crystal  symmetry  system  functional  remark  result  experiment
Rb2GeSb2  Ibam  on the lattice of Rb2SnSb2  HSE06 hybrid DFT  -  mean nearest-neighbour (NN) spacing 3.144 angstrom; average of the 4 shortest interatomic distances from the Ge site 2.710 angstrom  -
LiNi5  R32  -  MS0  doubtful: it includes the strain energy of another functional's geometry  heat of formation 0.03 eV/atom  -
K2TiN2  P-3m1  +2.4% biaxial strain in the (0001) plane, other dimensions held  r²SCAN+rVV10  -  electronic DOS in a window of about ±0.2 eV centered on the Fermi energy 0.479 states/eV per atom; E_strain 11.57 meV per atom; average in-plane normal stress (+ tensile, − compressive) 4.136 GPa  -
HfMnAu6  C2/m  +3.6% uniaxial strain along [010]  PET-OMat-S (machine-learned potential)  -  volume 17.9 A^3/atom  -
MgCdGe  F-43m  +2.25% uniaxial strain along [111]  r2SCAN meta-GGA  -  volume 22.3 A^3/atom  -
Pt2Cu7  Immm  -  MACE-MPA-0 (machine-learned potential)  -  volume 12.9 A^3/atom  -
BaCaCu4O6  P21/m  -  DFT (PBEsol)  -  lowest ω_opt(Γ) (< 0 if imaginary) 65.18 cm^-1  -
K2NiF4-type calcium orthogermanate  -  +1.5% uniaxial strain along [110], other dimensions held  rigid-ion Morse (force field)  -  E_strain 2.323 meV per atom; uniaxial tensile stress (negative in compression) 4.140 GPa  -
IrCo6Ni5  Cmmm  +1.5% uniaxial strain along [001]  r2SCAN meta-GGA  -  cell parameter a 3.567 angstrom; b 10.17 angstrom; c 7.342 angstrom; theoretical density 10.46 g cm⁻³; mean nearest-neighbour (NN) spacing 2.445 angstrom; minimum first-shell coordination distance d_min of Ir 2.497 angstrom  -
vanadium monoboride (VB)  I4_1/amd  at 10 GPa  DFT (PBEsol)  -  calculated Eg 0.00 eV  VB (Cmcm) at ambient pressure: band gap = 0 eV (metallic, no gap)
ZrW2TaC4  C2/m  -  MACE-MPA-0 (machine-learned potential)  -  volume 11.3 A^3/atom  -
La2N3  P-3m1  -  PET-OMat-S (machine-learned potential)  -  lowest ω_opt(Γ) (< 0 if imaginary) 89.50 cm^-1  -